low-density a-InGaZnO4 model with ρ = 5.53 g·cm⁻³, O atom (bonded to 1 In and 2 Ga at 1.86 to 2.16 Å), quenched structure 8, no defects by HSE06 on r²SCAN geometries (remark: such values missed their lab check; a learned potential made the glass) -> ¹⁷O quadrupole coupling C_Q (eQV_zz/h) 4.56 MHz